Calculated properties

HISS + one-dimensional multiphonon theory with HSE06 coupling predicts that the complex formed by silicon-site titanium and silicon-site beryllium (Ti(Si)–Be(Si)) in 4H-SiC [P6₃mc] (on the hexagonal site of Si and the quasi-cubic site of Si, net spin 1 μB at charge -1 and 0 μB at charge -2) (remark: the carrier changes its orbital on the way; such values missed their lab check badly, and real capture can be far faster) has a direct multiphonon capture cross-section at 300 K (electron capture at charge -1) of 2e-22 cm².